| Compound | Space group | Method | Result |
|---|---|---|---|
| GaB3N3As | P3m1 | HSE | C44 138.1 GPa; ν_VRH 0.248; empirically estimated Vickers hardness 20.95 GPa; aggregate compressional wave velocity VP 9.089 km/s; transverse sound velocity vt of the polycrystalline aggregate 5.264 km/s; θD from the mean sound velocity 833.6 K |
| L21 HfPd2Sn | - | HSE | C44 76.32 GPa; ν_VRH 0.429 |
| ordered Sc0.125In0.75Ga0.125N | P3m1 | PET-OMAD-S (machine-learned potential) | C44 44.75 GPa; ν_VRH 0.335; aggregate compressional wave velocity VP 5.712 km/s; transverse sound velocity vt of the polycrystalline aggregate 2.847 km/s; θD from the mean sound velocity 387.1 K |
| Ca2AgCd | Fm-3m | HSE | C44 20.13 GPa; ν_VRH 0.296; aggregate compressional wave velocity VP 3.440 km/s; transverse sound velocity vt of the polycrystalline aggregate 1.853 km/s; θD from the mean sound velocity 204.0 K |